DFT results

compound & symmetry & system & method & remark & result \\
\hline
W2Mo2SeTe7 & Cm & +1% biaxial strain in the (100) plane & rev-vdW-DF2 & - & strain-induced change in total energy 2.293 meV/atom; mean in-plane stress (negative in compression) 1.521 GPa \\
Pb2Cd2SnS5 & I4mm & +1% biaxial strain in the (110) plane & GAM & - & strain-induced change in total energy 0.836 meV/atom; mean in-plane stress (negative in compression) 0.709 GPa \\
orthorhombic Pb4SSeTe2 & Imma & applied [010]–[001] shear of +4.5% & GFN1-xTB (tight binding) & - & strain-induced change in total energy 2.872 meV/atom; shear stress σ$_s$ 0.753 GPa \\
RbIBr$_2$ & R-3m, no. 166 & -1.2% uniaxial strain along [0001] & MS1 & - & strain-induced change in total energy 0.191 meV/atom; uniaxial tensile stress (negative in compression) -0.093 GPa \\
Hg$_4$SSe$_2$Te & R3m, no. 160 & +1.5% biaxial strain in the (10-10) plane & Stillinger-Weber (force field) & - & strain-induced change in total energy 2.897 meV/atom; mean in-plane stress (negative in compression) 1.080 GPa \\
PdHfSi & Pnma, no. 62 & +1.5% biaxial strain in the (001) plane & PET-MAD-S 1.6 (machine-learned potential) & - & strain-induced change in total energy 6.628 meV/atom; mean in-plane stress (negative in compression) 4.328 GPa \\
CaMgGe & P-62m & +2.4% uniaxial strain along [0001] & PET-OMat-S (machine-learned potential) & - & strain-induced change in total energy 3.144 meV/atom; uniaxial tensile stress (negative in compression) 1.774 GPa \\
AgCo$_7$Ta$_4$ & R-3m, no. 166 & -2% uniaxial strain along [1-100] & EAM (force field) & - & strain-induced change in total energy 3.010 meV/atom; uniaxial tensile stress (negative in compression) -3.525 GPa \\
CuAu & Pm-3m, no. 221 & +1.2% biaxial strain in the (001) plane & AM05 & doubtful: the k-mesh, or the interpolation on it, may be too coarse & strain-induced change in total energy -0.455 meV/atom \\
RuPu & Pm-3m, no. 221 & +0.8% uniaxial strain along [110] & PET-OMat-S (machine-learned potential) & - & strain-induced change in total energy 0.193 meV/atom; uniaxial tensile stress (negative in compression) 0.429 GPa \\
Sn$_4$Co$_2$Pd & C2/m, no. 12 & +1.6% biaxial strain in the (100) plane, other dimensions held & MACE-MPA-0 (machine-learned potential) & - & strain-induced change in total energy 6.817 meV/atom; mean in-plane stress (negative in compression) 3.458 GPa \\
TaWCo6 & Pmm2 & -1% biaxial strain in the (001) plane & PET-OMat-S (machine-learned potential) & - & strain-induced change in total energy 3.230 meV/atom; mean in-plane stress (negative in compression) -4.401 GPa \\
TaNbI6Br2 & C2 & +0.75% uniaxial strain along [010] & r2SCAN+D3(BJ) & - & strain-induced change in total energy 0.414 meV/atom; uniaxial tensile stress (negative in compression) 0.505 GPa \\
MnFe5GeGa & Amm2 & +1.5% uniaxial strain along [010] & HSE06 & doubtful & strain-induced change in total energy 2.003 meV/atom; uniaxial tensile stress (negative in compression) 2.905 GPa \\
Co2RhNi2Al5 & Amm2 & -1% biaxial strain in the (010) plane & PET-OMat-S (machine-learned potential) & - & strain-induced change in total energy 2.728 meV/atom; mean in-plane stress (negative in compression) -3.656 GPa \\
SnAuCu & I4/mmm, no. 139 & +3% biaxial strain in the (001) plane & r2SCAN & doubtful & strain-induced change in total energy 8.959 meV/atom \\
BaSrMnZn2As2O2 & I4mm & +1% biaxial strain in the (001) plane, other dimensions held & MACE-MPA-0 (machine-learned potential) & - & strain-induced change in total energy 1.940 meV/atom; mean in-plane stress (negative in compression) 1.611 GPa \\
Pt3Ir2Co5 & P3m1 & +1.5% biaxial strain in the (0001) plane & r2SCAN & doubtful & strain-induced change in total energy 7.971 meV/atom \\
TiSb$_3$P & Pm, no. 6 & +2% uniaxial strain along [010] & PBEsol & doubtful & strain-induced change in total energy 2.885 meV/atom \\
Y$_2$LaO$_4$ & Cmcm, no. 63 & +1.5% biaxial strain in the (001) plane & MACE-MPA-0 (machine-learned potential) & - & strain-induced change in total energy 4.469 meV/atom; mean in-plane stress (negative in compression) 3.139 GPa \\
SnNiAu & P-62m, no. 189 & +1.6% biaxial strain in the (11-20) plane & PET-OMAD-S (machine-learned potential) & - & strain-induced change in total energy 2.309 meV/atom; mean in-plane stress (negative in compression) 1.399 GPa \\
Sc6WO12 & R-3 & -2.4% biaxial strain in the (0001) plane & HSE06 & doubtful: two programs disagree under PBEsol & strain-induced change in total energy 14.74 meV/atom \\
SnTe$_2$ & Pa-3, no. 205 & +3% biaxial strain in the (111) plane, other dimensions held & PET-OMat-S (machine-learned potential) & - & strain-induced change in total energy 13.03 meV/atom; mean in-plane stress (negative in compression) 1.768 GPa \\
In$_4$PdNi$_3$Sr$_4$ & Pm, no. 6 & +2% biaxial strain in the (010) plane, other dimensions held & PBEsol & doubtful & strain-induced change in total energy 6.490 meV/atom \\